Computed values

## C11H12O5S (space group #2)
hybrid DFT (HSE06) results
theoretical band-gap energy: 4.11 eV

## YCoRu2C (space group #123)
hybrid DFT (HSE06) results
theoretical band-gap energy: 0.00 eV

## BaCaAs2O7 (space group #2)
DFT (r2SCAN) results
5p orbital population per Ba atom (occupied states): 5.9
Ba 5p-band center vs. VBM (occupied states): -9.76 eV
4s orbital population per As atom (occupied states): 0.5
As 4s-band center vs. VBM (occupied states): -7.81 eV
4p orbital population per As atom (occupied states): 1.2
As 4p-band center vs. VBM (occupied states): -4.12 eV

## Ta2Co2Pd (space group #127)
DFT (r2SCAN) results
d(log moment)/d(log volume): 6.68
bulk modulus: 221 GPa

## La4ZnGaO (space group #63)
DFT (r2SCAN) results
imaginary part of the interband dielectric function at 3 eV: 8.6
imaginary part of the interband dielectric function at 5 eV: 4.3

## YRuSi2 (space group #62)
DFT (r2SCAN) results
color coordinate L*: 74
CIELAB a*: 1
CIELAB b*: 6
C*_ab: 6

## CaAuSn (space group #44), 119Sn Mössbauer resonance
DFT (r2SCAN) results
chemical isomer shift of tin relative to SnO2 or CaSnO3: 1.85 mm/s
Sn quadrupole splitting: -1.15 mm/s
main component V_zz of the EFG tensor at Sn: 13.9 ×10²¹ V/m²
asymmetry parameter η of the Sn EFG tensor: 0.02

## Al2Te4O11 (space group #14)
DFT (r2SCAN) results
bulk modulus: 64 GPa

## Mn5PdPt6 (space group #71)
DFT (r2SCAN) results
nearest-neighbour bond length d(Mn–Pt): 2.68 Å
nearest-neighbour bond length d(Mn–Pd): 2.75 Å

## filled skutterudite SrFe4Sb12
DFT (r2SCAN) results
mean Bader atomic volume of strontium: 18.8 Å³
mean Bader atomic volume of iron: 13.6 Å³
mean Bader atomic volume of antimony: 26.6 Å³

## Sr2Mn2Si2C (space group #12)
DFT (r2SCAN) results
d(log moment)/d(log volume): 0.78
bulk modulus: 63.7 GPa

## C19H13BrO (space group #2)
r2SCAN+rVV10 results
hull distance: 197 meV/atom
atomisation energy per atom: 5.35 eV atom⁻¹
D_calc: 1.63 g/cm³

## Rb2BaUTe4 (space group #10)
r2SCAN+rVV10 results
atomic volume: 41.5 Å³/atom

## Rb2PdCl3F (space group #38)
r2SCAN + spin-orbit coupling results
SOC-induced valence-band spin splitting: 8 meV
spin splitting of the conduction band: 0.00 meV

## K2CrMoN4 (space group P1)
DFT (r2SCAN) results
3p orbital population per K atom (occupied states): 6.0
K 3p-band center vs. VBM (occupied states): -14.96 eV
3d orbital population per Cr atom (occupied states): 4.3
Cr 3d-band center vs. VBM (occupied states): -3.73 eV
4d orbital population per Mo atom (occupied states): 3.9
Mo 4d-band center vs. VBM (occupied states): -5.01 eV

## PbMn2SnO8 (space group Cmmm)
r2SCAN+U results
ΔH_f: -1.60 eV atom⁻¹